Computed values

A surface Zn atom (bonded to 3 O, and to O of the adsorbate; 1.3 Å below the adsorbate-free surface's top heavy atom) beside adsorbed atomic O on hydroxylated wurtzite ZnO(0001), with 5.6 bridging OH per nm² (coverage 0.92 per nm²) was studied in HSE06 ΔSCF on r2SCAN+rVV10 geometries (remark: the slab has an unscreened polarization field; the slab's own field lowers the top's lines by roughly 0.2 eV against the substrate's; its calibration, in a metal, may not carry over; a bond of the surface opens), where its Zn 2p3/2 binding energy (referenced to the vacuum level of the adsorbate-free surface, calibrated to one measured line) equals 1024.56 eV.